Computed values

formula, space group, functional, remark, ΔEf [eV per atom]
ZrTiNb2N4, P3m1, DFT-HSE06, doubtful: it includes the strain energy of another functional's geometry, -1.5
tetragonal PtCo2Ir, P4/nmm, DFT-PBEsol, -, 0.1